DFT results

Formula, Space group, Functional, net magnetic moment μ [Bohr magnetons per atom]
Cd2PCl, I-42d, r²SCAN, 0.00